compound	space group	system	method	remark	quadrupole coupling eQVzz/h of ⁶¹Ni [MHz]	field-gradient asymmetry η
rutile SnO2	P42/mnm	Ni on Sn's site, charge -2, spin 1, about D2h symmetry, nucleus: Ni with 6 O at 2.08 to 2.09 Å, part of the defect and with the most spin	HSE06	not checked against measurements	-3.95	0.80